First-principles data

The As_Te defect in alpha-bismuth telluride (site 6c, coordination 3 Bi + 2 Te, d_mean = 3.36 Å) was studied in HSE06, where its shortest As–Te bond length, q = +1 equals 2.63 Å and its As off-site displacement, q = +1 equals 0.60 Å.